Simulation summary

CO2* on Ru(10-11)
functional: r2SCAN+rVV10//rev-vdW-DF2
remark: the same calculation in rev-vdW-DF2 missed its lab check
adsorption energy (negative if bound): -1.14 eV
formation energy (against H2O(g), CH4(g) and H2(g)): 1.19 eV

Co(CO)3(NO) on a Si(100)-(2×1) slab whose dimers each hold one OH and one H, with all OH on the same side of the row, molecular adsorption, coverage 0.85 nm⁻²
functional: rev-vdW-DF2//r2SCAN+rVV10
remark: not checked against measurements; at best metastable, as a reacted form is lower in r2SCAN+rVV10
adsorption energy (negative if bound): -0.36 eV

TiCl4 adsorbed on fluorinated α-Al2O3(0001), with 5.1 terminal F and 5.1 bridging F per nm², coverage 0.73 per nm², intact
functional: r2SCAN+rVV10
remark: not checked against measurements
adsorption energy (negative if bound): -0.87 eV

Mo(CO)6 adsorbed on bare rutile TiO2(110), coverage 0.87 per nm², intact
functional: RPBE-D3//r2SCAN+rVV10
remark: not checked against measurements; depends on the slab's thickness
adsorption energy (negative if bound): -0.66 eV

SiH3(NMe2) adsorbed on chlorinated monoclinic HfO2(-111), with 2.3 terminal Cl and 6.9 bridging Cl per nm², molecular adsorption, coverage 0.76 nm⁻²
functional: r2SCAN+rVV10
remark: not checked against measurements
adsorption energy (negative if bound): -0.43 eV

NF3 on Mo(110) bearing a (2×1) half layer of O at threefold sites, molecular adsorption, coverage 0.89 nm⁻²
functional: vdW-DF2
remark: not checked against measurements; at best metastable, as a reacted form is lower in r2SCAN+rVV10
adsorption energy (negative if bound): -0.20 eV

CH4 on α-quartz SiO2(0001) with 9.7 geminal silanols per nm², molecular adsorption, coverage 0.70 nm⁻²
functional: r2SCAN+rVV10 in VASP
remark: this method missed its lab check
adsorption energy (negative if bound): -0.16 eV

ZrCp(NMe2)3 adsorbed on Si0.5Ge0.5(100)-(2×1), with one H on each dimer atom, molecular adsorption, coverage 0.82 nm⁻²
functional: rev-vdW-DF2//r2SCAN+rVV10
remark: not checked against measurements; one random arrangement of the alloy
adsorption energy (negative if bound): -0.64 eV

adsorbed SiI4 on the Si termination of C49-TiSi2(021) (indexed with a < c < b)
functional: RPBE//rev-vdW-DF2
remark: the same calculation in rev-vdW-DF2 missed its lab check; some starts fell apart, so it may be short-lived
adsorption energy (negative if bound): 0.29 eV
formation energy (against HI(g), SiH4(g) and H2(g)): -2.03 eV

EtSH adsorbed on AlN(0001), with NH2 on three in four of the top Al atoms and NH3 on the rest, molecular adsorption, coverage 1.00 nm⁻²
functional: HSE06-D3//r2SCAN+rVV10
remark: not checked against measurements; the slab has an unscreened polarization field
adsorption energy (negative if bound): -0.42 eV

NO/β-Si3N4(0001) with 6.0 F nm⁻² and 6.0 NH nm⁻², molecular adsorption, coverage 0.67 nm⁻²
functional: r2SCAN+rVV10
remark: not checked against measurements
adsorption energy (negative if bound): -0.21 eV

BuNH2 adsorbed on diamond(100)-(2×1), with one H on each dimer atom, molecular adsorption, coverage 0.99 nm⁻²
functional: RPBE-D3//r2SCAN+rVV10
remark: not checked against measurements
adsorption energy (negative if bound): -0.43 eV

MeOH adsorbed on Ge(100)-(2×1), with one OH and one H on each dimer, and every OH on the same side of the row, molecular adsorption, coverage 0.78 nm⁻²
functional: rev-vdW-DF2//r2SCAN+rVV10
remark: not checked against measurements
adsorption energy (negative if bound): -0.74 eV

SiH3(NiPr2) adsorbed on fluorinated β-Ga2O3(010) with 2.9 terminal and 8.7 bridging F per nm², molecular adsorption, coverage 0.73 nm⁻²
functional: rev-vdW-DF2//r2SCAN+rVV10
remark: not checked against measurements; the surface is metastable, as it has a lower form; at best metastable, as a reacted form is lower in r2SCAN+rVV10
adsorption energy (negative if bound): -1.26 eV